Calculated properties

Compound & Symmetry & Functional & Mean atomic volume [Å³/atom] \\
\hline
trigonal BeZn2Se2Te & P3m1 & r²SCAN & 23 \\